Computed values

CrGeVO6 [P4_2nm] / r²SCAN+U shifted to the HSE06 gap / n∞ 2.61 / electronic part of the relative permittivity (εel) 6.81 / refractive index at a wavelength of 589 nm 3.27 / birefringence in the long-wavelength limit 0.116 / birefringence at a wavelength of 589 nm 0.292 / direct absorption onset at α = 1 μm⁻¹ 2.07 eV
YB4 [P4/mbm] / r2SCAN meta-GGA (remark: metallic, and in good metals electrons carry most of the heat) / electronic heat conductivity λe at room temperature by the Wiedemann–Franz–Lorenz law 39 W m-1 K-1 / bulk modulus divided by modulus of rigidity 1.23 / P-wave velocity VP 9.39 km s⁻¹ / shear-wave speed cs 5.86 km s⁻¹ / average sound speed v_avg 6.45 km s⁻¹ / Debye characteristic temperature 888 K / minimum phonon thermal conductivity 2.5 W m-1 K-1
Na2MgCrH6 [P4/mmm] / r2SCAN meta-GGA / absorption cross section per unit volume of a small sphere in water from 400 to 700 nm 5.0 μm²/μm³ / absorption cross section per unit volume of a small sphere in water from 700 to 1350 nm 28 μm²/μm³
IrKRb2H6 [Fm-3m] / r2SCAN meta-GGA / mean Bader basin volume V_Bader of Rb 27.1 Å3 / mean Bader basin volume V_Bader of K 21.1 Å3 / mean Bader basin volume V_Bader of Ir 21.2 Å3 / mean Bader basin volume V_Bader of H 9.9 Å3
AuNiFe2N [P4/mmm] / r2SCAN meta-GGA / minimum nickel–nitrogen bond distance d_min 1.93 Å / minimum iron–nitrogen bond distance d_min 1.95 Å / minimum iron–gold bond distance d_min 2.74 Å
Ni2CoTi6 [Amm2] / r2SCAN meta-GGA / 3d orbital population per Ti atom (occupied states) 2.9 / EF-referenced center of mass of the occupied Ti 3d partial DOS -1.80 eV / 3d orbital population per Co atom (occupied states) 7.9 / EF-referenced center of mass of the occupied Co 3d partial DOS -2.26 eV / 3d orbital population per Ni atom (occupied states) 8.7 / EF-referenced center of mass of the occupied Ni 3d partial DOS -2.88 eV
Pt9YLa2 [R-3m] / r2SCAN meta-GGA / 5d orbital population per La atom (occupied states) 2.2 / EF-referenced center of mass of the occupied La 5d partial DOS -3.44 eV / 4f orbital population per La atom (occupied states) 0.2 / EF-referenced center of mass of the occupied La 4f partial DOS -2.54 eV / 4d orbital population per Y atom (occupied states) 1.8 / EF-referenced center of mass of the occupied Y 4d partial DOS -3.10 eV
Ir2Mg2Ge3 [C2/m] / r2SCAN meta-GGA / 5d orbital population per Ir atom (occupied states) 8.3 / EF-referenced center of mass of the occupied Ir 5d partial DOS -3.36 eV / 4s orbital population per Ge atom (occupied states) 1.5 / EF-referenced center of mass of the occupied Ge 4s partial DOS -9.41 eV / 4p orbital population per Ge atom (occupied states) 3.0 / EF-referenced center of mass of the occupied Ge 4p partial DOS -4.35 eV